Simulation summary

AlMg₁₄Ca (space group Amm2, orthorhombic) by r²SCAN → nearest neighbours (Mg–Al) 3.07 Å, nearest neighbours (Mg–Mg) 3.09 Å, nearest neighbours (Ca–Al) 3.19 Å
PdSc₃ (space group Immm, orthorhombic) by r²SCAN → nearest neighbours (Sc–Pd) 2.72 Å
VPaIn₂O₈ (space group Cmmm, orthorhombic) by r²SCAN → nearest neighbours (V–O) 1.87 Å, nearest neighbours (Pa–O) 2.09 Å, nearest neighbours (In–O) 2.15 Å
WNbB₃ (space group Cmcm, orthorhombic) by r²SCAN → nearest neighbours (B–B) 1.79 Å, nearest neighbours (W–B) 2.29 Å, nearest neighbours (Nb–B) 2.42 Å
TaPdAl (space group I4mm) by r²SCAN → nearest neighbours (Pd–Al) 2.59 Å, nearest neighbours (Ta–Al) 2.80 Å
Ga₂FeY (space group Cmmm, orthorhombic) by r²SCAN → nearest neighbours (Fe–Ga) 2.41 Å, nearest neighbours (Y–Ga) 3.14 Å
CaSn2S4 (space group Ama2) by r2SCAN+rVV10 → nearest neighbours (Sn–S) 2.39 Å, nearest neighbours (Ca–S) 2.84 Å
NpAgNaCl₆ (space group P3̄1c, trigonal) by r2SCAN+rVV10 → nearest neighbours (Np–Cl) 2.61 Å, nearest neighbours (Ag–Cl) 2.73 Å, nearest neighbours (Na–Cl) 2.75 Å
Ru₃NiHf₄ (space group Pmmm, orthorhombic) by r²SCAN → nearest neighbours (Hf–Ni) 2.77 Å, nearest neighbours (Hf–Ru) 2.78 Å
K₅AtCl₄ (space group R3̄m, rhombohedral) by r2SCAN+rVV10 → nearest neighbours (K–Cl) 3.14 Å, nearest neighbours (K–At) 3.50 Å
Au₂PtLa₃ (space group Immm, orthorhombic) by r²SCAN → nearest neighbours (La–Pt) 2.96 Å, nearest neighbours (La–Au) 3.07 Å
Sc2MgIn3 (space group Cmmm) by r²SCAN → nearest neighbours (Mg–In) 3.10 Å, nearest neighbours (Sc–In) 3.10 Å
Cu₃CaBa₂O₆ (space group P4/mmm, tetragonal) by r2SCAN+U → nearest neighbours (Cu–O) 1.77 Å, nearest neighbours (Ca–O) 2.47 Å, nearest neighbours (Ba–O) 2.79 Å
BaNiCo3O8 (space group R-3m) by r2SCAN+U → nearest neighbours (Co–O) 1.86 Å, nearest neighbours (Ni–O) 1.99 Å, nearest neighbours (Ba–O) 2.68 Å
Ba₆AsTe₂I₃ (space group C2/m, monoclinic) by r2SCAN+rVV10 → nearest neighbours (Ba–As) 3.23 Å, nearest neighbours (Ba–Te) 3.42 Å, nearest neighbours (Ba–I) 3.54 Å
InCsCl₄ (space group I4₁/a, tetragonal) by r2SCAN+rVV10 → nearest neighbours (In–Cl) 2.38 Å, nearest neighbours (Cs–Cl) 3.47 Å
Pt₂Ni₅Co₂ (space group C2/m, monoclinic) by r²SCAN → nearest neighbours (Co–Ni) 2.44 Å, nearest neighbours (Ni–Ni) 2.48 Å, nearest neighbours (Ni–Pt) 2.53 Å
MoMnAl2 (space group P4mm) by r²SCAN → nearest neighbours (Mn–Al) 2.51 Å, nearest neighbours (Mo–Mn) 2.56 Å, nearest neighbours (Mo–Al) 2.66 Å
UY₂Rb₂Se₆ (space group C2/m, monoclinic) by r2SCAN+rVV10 → nearest neighbours (U–Se) 2.84 Å, nearest neighbours (Y–Se) 2.87 Å, nearest neighbours (Rb–Se) 3.43 Å
Ru₄SrGe₆ (space group I4̄2m, tetragonal) by r²SCAN → nearest neighbours (Ru–Ge) 2.38 Å, nearest neighbours (Sr–Ru) 3.21 Å
Pt₂Mg₃Y₄ (space group P2/m, monoclinic) by r²SCAN → nearest neighbours (Y–Pt) 2.77 Å, nearest neighbours (Mg–Pt) 2.93 Å
SrAg3Ga2 (space group C2/m) by r²SCAN → nearest neighbours (Ga–Ga) 2.47 Å, nearest neighbours (Ag–Ga) 2.61 Å, nearest neighbours (Sr–Ga) 3.34 Å
Cu₃Rh₂Mg₃ (space group Pmmm, orthorhombic) by r²SCAN → nearest neighbours (Cu–Cu) 2.54 Å, nearest neighbours (Mg–Cu) 2.59 Å, nearest neighbours (Mg–Rh) 2.59 Å
Cu₄Pt₂Pd₃ (space group C2/m, monoclinic) by r²SCAN → nearest neighbours (Pt–Cu) 2.61 Å, nearest neighbours (Pd–Cu) 2.62 Å